DFT results

Compound  Space group  Case  Theory  Remark  Result
VN  P-6m2  interstitial Ta  PBEsol on r²SCAN geometries  not checked against measurements; it pushes an atom of V off its site  solution energy of Ta relative to bulk Ta 9.83 eV
TiSi2  Fddd  Ar trapped at a vacancy of Ti, Ar next to 4 Ti and 10 Si, one Si atom moved from its own site to a site of Ti, including the vacancy's formation, Ar taken from Ar gas, removed Ti referred to the pure element  r²SCAN+rVV10 on rescaled r²SCAN geometries  not checked against measurements  E_sol (no ZPE) 9.55 eV; solution energy E_sol with r²SCAN ZPE 9.59 eV
an O vacancy near the interface of amorphous Y2O3 on amorphous SiO2  -  0.7 Å into the amorphous Y2O3 from interface 1, at a site bonded to 1 Si + 3 Y  TASK  one site in one model; a nearby site is lower; a lower state of another sort isn't counted; a lower structure may be missing; the same calculation in HSE06 missed its lab check  effective U for charge state +1 -0.28 eV
Al  Fm-3m  adsorbed Cl* on the (111) facet, unreconstructed vicinal (332), close-packed B-type steps (triangular microfacet), terrace width 13.1 Å, one Cl per 8.5 Å of step length, Cl at a step site bound to 2 step-edge Al  PBEsol  converged only to about 0.04 eV  ΔΦ relative to the clean surface 0.10 eV
fluorinated monoclinic HfO2(-111) at a coverage of 18.3 F nm⁻²  -  one impact of a neutral 75 eV Ar atom, incident along the normal, aimed at a point 0.1 Å from the middle of the widest gap between the top atoms, on a line that passes 1.73 Å from F 1.0 Å above the top and 1.85 Å from F 0.3 Å above the top, slab at 0 K, at the moment of the greatest force on the projectile  PBEsol on r²SCAN geometries  not checked against measurements; one trajectory, not a mean  potential energy change ΔE_pot from the resting slab and far-off projectile 53.02 eV
gallium zinc oxide (amorphous, 2 Ga per 1 Zn)  -  Zn atom (bonded to 5 O; to 6 O without the defect; 3.72 Å from the defect) at interstitial H (charge -1; as a hydroxyl; nearest metals Ga at 2.5 Å, Zn at 2.5 Å, Zn at 2.5 Å, Zn at 2.6 Å and Ga at 2.7 Å)  r2SCAN  such values missed their lab check; a learned potential made the glass; metals trap two of the electrons; includes a lasting rearrangement of the glass  C_Q(⁶⁷Zn) 23.3 MHz; quadrupolar asymmetry 0.58
amorphous-phase Hf2Si2O5N2  -  reaction Hf-N + HCl → Hf-Cl + H-N of one molecule with one Hf-N bond, at one 2.17 Å bond picked as typical, with the attacked Hf bonded to 3 N and 5 O, and the leaving N to 1 Si and 3 Hf at angles of 90°, 109° and 125° to the bond  rev-vdW-DF2 on r²SCAN+rVV10 geometries  the same calculation in r2SCAN+rVV10 missed its lab check on reaction energies; a learned potential made the glass; other bonds change too; the search is unsure in glasses with a metal; the molecule falls apart with no barrier; the attacked bond doesn't fully break  reaction energy relative to the gas-phase molecule and the pristine glass (negative = exothermic) 1.60 eV
Al2Au  Fm-3m  interstitial B (B_i) diffusion, in its stable configuration B displaces Au and occupies its site, at the highest-energy transition state for 3D diffusion, B coordinated by 6 Al and 2 Au  r2SCAN  -  closest B-Al contact 2.17 angstrom; closest B-Au contact 2.40 angstrom; B offset from the nearest ideal Al position 1.92 angstrom; jump length λ of the boron atom 2.26 angstrom